A Hf atom (bonded to 6 O at 2.04 to 2.29 Å; 2.2 Å from the defect's centre; 1.4 Å into the monoclinic HfO2 from the interface) at an O vacancy (charge +1; spin moment 1 μB; 1.5 Å into the monoclinic HfO2 from the interface) in a stack of monoclinic HfO2(001) on amorphous SiO2 was studied in PBEsol ΔSCF on HSE06 geometries (remark: atoms' shifts narrowly missed their lab check; one small model of the interface; the mean of any spin-split line; the frozen core made Hf's shifts 21% too large in test molecules), where its Hf 4f core-electron binding energy (CEBE) minus its mean inside the monoclinic HfO$_2$ without the defect equals 0.83 eV.
S on O's site in HfZrO4 (Pc) (polar orthorhombic phase, Hf and Zr in alternate (001) planes, charge +2, on the O site with 2 Hf at 2.04 to 2.13 Å and 1 Zr at 2.17 Å, atom: Hf with 6 O at 1.97 to 2.20 Å and 1 S at 2.45 Å, 2.4 Å from the defect) was studied in PBEsol ΔSCF on r2SCAN geometries (remark: such values missed their lab check, which had only other elements; the frozen core may make Hf's shifts 10 to 20% too large), where its Hf 4f binding energy shift with respect to the pristine bulk equals 0.09 eV.
Within PBEsol ΔSCF on r2SCAN geometries, F on O's site next to Si on Hf's site in monoclinic HfO2 (P21/c) (charge -1, on the O site with 4 Hf at 2.14 to 2.25 Å, atom: Hf with 6 O at 2.00 to 2.20 Å and 1 F at 2.17 Å, 2.2 Å from the defect) (remark: such values missed their lab check, which had only other elements; the frozen core may make Hf's shifts 10 to 20% too large; less sure, as charge may have moved towards the hole) is found to have a Hf 4f binding energy shift with respect to the pristine bulk of -0.26 eV.
Within r2SCAN ΔSCF, a Hf atom (bonded to 7 O at 2.07 to 2.48 Å and 1 Cl at 2.76 Å; bonded to the added Cl; 3.4 Å into the amorphous HfO2 from the electrode's outer plane) at Cl on O's site (2.3 Å into the amorphous HfO2 from the electrode's outer plane) in a stack of metal-insulator-metal stack (amorphous HfO$_2$, TiN(001) electrodes, O excess of 5.2 atoms/nm²) (remark: atoms' shifts narrowly missed their lab check; one small model of the interface; the stack has a lower, rebuilt form; a final state screened by an electron from the metal, up to 1 eV under the poorly screened one; the frozen core made Hf's shifts 21% too large in test molecules) is found to have a Hf 4f BE shift vs. the same atom without the defect of -0.05 eV.
Within r2SCAN ΔSCF on HSE06 geometries, a Hf atom (bonded to 6 O at 2.08 to 2.76 Å and 1 Al at 3.09 Å; 2.1 Å from the defect's centre; 0.4 Å into the amorphous HfO2 from the interface) at an O vacancy (charge -2; 0.5 Å into the amorphous Al2O3 from the interface) in a stack of amorphous HfO$_2$ film on amorphous Al$_2$O$_3$ (remark: atoms' shifts narrowly missed their lab check; one small model of the interface; the frozen core made Hf's shifts 21% too large in test molecules) is found to have a Hf 4f BE shift vs. the same atom without the defect of -1.95 eV.
Within HSE06 ΔSCF, a Hf atom (bonded to 6 O at 2.05 to 2.28 Å and 1 Si at 2.99 Å; 2.0 Å from the defect's centre; 1.4 Å into the orthorhombic Hf0.5Zr0.5O2 from the interface) at an O vacancy (charge 0; 0.3 Å into the orthorhombic Hf0.5Zr0.5O2 from the interface) in a stack of (100)-oriented orthorhombic Hf$_{0.5}$Zr$_{0.5}$O$_2$ on amorphous SiO$_2$ (remark: atoms' shifts narrowly missed their lab check; one small model of the interface; the alloy is an ordered stand-in; the frozen core made Hf's shifts 21% too large in test molecules) is found to have a core-level Hf 4f binding-energy shift (relative to the mean line inside the orthorhombic Hf0.5Zr0.5O2 without the defect) of 0.01 eV.